Simulation summary

AlGaBaTe4 (P4/nbm), (2 1 0) slab, outermost layer BaTe (out of BaGaAlTe2), subsurface Te, GaAlTe (out of BaGaAlTe2) and Te by r2SCAN+rVV10 → outer atoms move out from slab middle (Ba) -0.57 Å, outer atoms move out from slab middle (Te) 0.02 Å
NbTi2Si6 (C222), (0 0 1) slab, outermost layer TiSi2, subsurface NbSi2 by r2SCAN → outer atoms move out from slab middle (Ti) 0.03 Å, outer atoms move out from slab middle (Si) -0.02 Å
Ba3Si4P6 (P21/m), (001) surface, ending in 2 P over Ba by r2SCAN → outer atoms move out from slab middle (P) 0.08 Å
CaGe(PO4)2 (C2/c), (311) surface, ending in O over half a plane of O and O by r2SCAN → outer atoms move out from slab middle (O) 0.00 Å
GdCuGe (P63/mmc), (10-12) surface, ending in CuGe over 2 Gd by r2SCAN → outer atoms move out from slab middle (Ge) -0.12 Å, outer atoms move out from slab middle (Cu) -0.20 Å
La3Pd4Si4 (Immm), (010) surface, ending in La3Pd4Si4 over La3Pd4Si4 by r2SCAN → outer atoms move out from slab middle (Pd) -0.22 Å
Sr2Cu2ZrS5 (C2/m), (010) surface, ending in Sr2Cu2ZrS5 over Sr2Cu2ZrS5 by r2SCAN → outer atoms move out from slab middle (Sr) -0.13 Å, outer atoms move out from slab middle (Cu) -0.42 Å, outer atoms move out from slab middle (Zr) -0.54 Å
MoTa7 (C2/m), (1 1 2) slab, outermost layer MoTa7, subsurface MoTa7 by r2SCAN → outer atoms move out from slab middle (Mo) -0.16 Å